Calculated properties

HSE06 hybrid DFT predicts that N on As's site next to Se on As's site in zinc-blende GaAs (space group F-43m) (charge 0, spin 1/2, about Cs symmetry) (remark: this charge is never the stable one; the cell is far too small for this state) has a total net spin on arsenic atoms of 0.37 electrons, a total net spin on gallium atoms of 0.55 electrons, a total net spin on nitrogen atoms of 0.07 electrons and a total net spin on selenium atoms of 0.02 electrons.